DFT results

Task: estimate the r2SCAN meta-GGA result for ordered CuInSe$_{0.5}$S$_{0.5}$Te (space group C2) (remark: doubtful: the gap is so narrow that the bands may be inverted).
Answer: average electron effective mass 0.04 mₑ

Q: What does DFT (PBEsol) give for AuGeSb (space group P2$_1$3)?
A: The polycrystalline shear modulus in the Voigt-Reuss-Hill approximation is 29.64 GPa, the VRH Young's modulus is 80.30 GPa, the second-order elastic constant C$_{11}$ is 164.4 GPa, the second-order elastic constant C$_{12}$ is 55.84 GPa, the second-order elastic constant C$_{44}$ is 19.30 GPa and the Poisson's ratio from the Hill-averaged bulk and shear moduli is 0.354.